Simulation summary

Within PBEsol on HSE06 geometries, Au_i in wurtzite GaN (charge 0, spin 1/2, about C1 symmetry, nucleus: Ga with 4 N at 1.93 to 1.96 Å, 3.46 Å from the atom with the most spin) is found to have an e²qQ/h for ⁶⁹Ga of 8.33 MHz and a Voronoi spin population of the atom of 0.013 electrons.